{"compound": "V_O complex with 2 N replacing 2 neighboring O, near the a-La2O3/a-SiO2 interface", "system": "at a depth of 0.5 Å in amorphous La2O3 from interface 1", "method": "HISS", "remark": "one site in one model; a metastable level in HSE06; the same calculation in HSE06 missed its lab check", "(+1/0) charge transition level above the VBM of amorphous La2O3 [eV]": 1.29}
{"compound": "an O vacancy near the interface of amorphous La2O3 on amorphous HfO2", "system": "2.2 Å into the amorphous HfO2 from interface 2, at a site bonded to 4 Hf", "method": "r2SCAN", "remark": "one site in one model; a metastable level in HSE06; the same calculation in HSE06 missed its lab check", "(+1/0) charge transition level above the VBM of amorphous La2O3 [eV]": 2.58}